Ru [No. 194], random substitution of ruthenium by sulfur, c = 3.1/100 per lattice site by LDA on PBEsol geometries → electronic density of states at the Fermi energy, N(EF) 0.82 states/(eV atom)